Simulation summary

Zr2CaPbO6 [I-42m] by r²SCAN => mean atomic volume 14 Å^3/atom
W3NbS4Se4 [Pm], Se_{W}[0] center (next to 2 S and 4 Se), 24-atom cell, μ_i = μ_i(pure element) by PBE+rVV10L (remark: doubtful: it includes the strain energy of another functional's geometry) => E_f 5.1 eV